[LAK on r²SCAN geometries] amorphous In-Ga oxide (In:Ga = 1:2), Ga atom (neighbours O at 1.82, 1.86 and 1.92 Å; H at 1.57 Å; nearest metal Ga at 3.06 Å; 1.57 Å from the defect) at an O vacancy holding one H (charge -1; as H on metal; the missing O was bonded to 1 In and 2 Ga; nearest metals Ga at 1.8 Å, In at 2.1 Å, Ga at 2.4 Å, In at 3.0 Å and Ga at 3.6 Å) (remark: such values missed their lab check; a learned potential made the glass; it may ionize in a larger cell; metals trap two of the electrons, and in HSE06 such forms are almost never as stable as charge +1): ⁷¹Ga NMR quadrupolar coupling parameter C_Q = 20.7 MHz, EFG asymmetry parameter η = 0.41
[r²SCAN] amorphous Ga-Zn oxide (Ga:Zn = 2:1), Ga atom (with a share of the trapped electrons; neighbours O at 1.85, 1.90 and 1.93 Å; nearest metal Ga at 2.53 Å; 3.07 Å from the defect) at an O vacancy holding one H (charge -1; as H on metal; the missing O was bonded to 2 Ga and 1 Zn; nearest metals Ga at 1.8 Å, Ga at 1.9 Å, Ga at 3.1 Å, Ga at 3.1 Å and Zn at 3.3 Å) (remark: such values missed their lab check; a learned potential made the glass; metals trap two of the electrons): ⁷¹Ga NMR quadrupolar coupling parameter C_Q = 14.8 MHz, EFG asymmetry parameter η = 0.58
[HSE06 on r²SCAN geometries] In-Ga-Zn oxide (amorphous, 1:4:1 metal atomic ratio), Ga atom (bonded to 4 O at 1.81 to 1.90 Å) (the 2nd highest in coupling of 3 such), defect-free, melt-quenched sample 6 (remark: such values missed their lab check; a learned potential made the glass; the sign means little, as η is near 1): ⁷¹Ga NMR quadrupolar coupling parameter C_Q = 14.6 MHz
[r²SCAN] a-Ga2O3, Ga atom (bonded to 4 O; 3.39 Å from the defect) (the lower in coupling of 2 such) at interstitial H (charge -1; as a hydroxyl; nearest metals Ga at 2.4 Å, Ga at 2.6 Å, Ga at 3.0 Å, Ga at 3.4 Å and Ga at 3.4 Å) (remark: such values missed their lab check; a learned potential made the glass; metals trap two of the electrons; includes a lasting rearrangement of the glass): ⁷¹Ga NMR quadrupolar coupling parameter C_Q = -20.2 MHz, EFG asymmetry parameter η = 0.87
[r²SCAN] amorphous Ga-Zn oxide (Ga:Zn = 5:1), Ga atom (with a share of the trapped electrons; neighbours O at 1.90, 1.91, 1.97 and 2.34 Å; nearest metal Ga at 2.65 Å; 1.53 Å from the defect) at an O vacancy (charge 0; the missing O was bonded to 3 Ga; nearest metals Ga at 1.5 Å, Ga at 1.6 Å, Ga at 2.2 Å, Ga at 3.1 Å and Zn at 3.5 Å) (remark: such values missed their lab check; a learned potential made the glass): ⁷¹Ga NMR quadrupolar coupling parameter C_Q = 19.9 MHz, EFG asymmetry parameter η = 0.60
[LAK on r²SCAN geometries] amorphous InGaO_x (In/Ga = 1/5), Ga atom (bonded to 5 O; 3.90 Å from the defect) at an O vacancy holding one H (charge -1; as H on metal; the missing O was bonded to 3 Ga; nearest metals Ga at 1.9 Å, Ga at 2.1 Å, Ga at 2.2 Å, Ga at 3.2 Å and Ga at 3.3 Å) (remark: such values missed their lab check; a learned potential made the glass; metals trap two of the electrons, and in HSE06 such forms are almost never as stable as charge +1): ⁷¹Ga NMR quadrupolar coupling parameter C_Q = 13.0 MHz
[HSE06 on r²SCAN geometries] amorphous Ga-Zn oxide (Ga:Zn = 1:1), Ga atom (bonded to 4 O; 3.85 Å from the defect) at interstitial H (charge +1; as a hydroxyl; nearest metals Zn at 2.5 Å, Ga at 2.5 Å, Ga at 2.5 Å, Ga at 2.6 Å and Zn at 2.8 Å) (remark: such values missed their lab check; a learned potential made the glass; includes a lasting rearrangement of the glass): ⁷¹Ga NMR quadrupolar coupling parameter C_Q = 12.2 MHz
[LAK on r²SCAN geometries] In-Ga-Zn oxide (amorphous, 2:3:1 metal atomic ratio), Ga atom (bonded to 5 O; 3.73 Å from the defect) at interstitial H (charge -1; as a hydroxyl; nearest metals Ga at 2.3 Å, In at 2.7 Å, In at 2.8 Å, In at 3.1 Å and Ga at 3.2 Å) (remark: such values missed their lab check; a learned potential made the glass; it may ionize in a larger cell; metals trap two of the electrons, and in HSE06 such forms are almost never as stable as charge +1): ⁷¹Ga NMR quadrupolar coupling parameter C_Q = -5.7 MHz
[HSE06 on r²SCAN geometries] In-Ga-Zn oxide (amorphous, 1:2:1 metal atomic ratio), Ga atom (bonded to 4 O at 1.83 to 1.90 Å), defect-free, melt-quenched sample 6 (remark: such values missed their lab check; a learned potential made the glass): ⁷¹Ga NMR quadrupolar coupling parameter C_Q = 15.0 MHz